First-principles data

When a C atom (in C5HCuF6O2; bonded to 3 F and C; one of 2 alike) of the adsorbed product of the step Si-H* + Cu(hfac)2 → Si-Cu(hfac)* + Hhfac on (2×1)-reconstructed Si(100) surface with each dimer atom capped by one H (coverage 0.85 per nm²) is calculated with r2SCAN+rVV10 (remark: the product may have lower forms), the r(C-F) is 1.34 Å, the interatomic distance between bonded C atoms is 1.54 Å and the vertical offset Δz from the highest non-H atom of the pre-adsorption surface is 4.8 Å.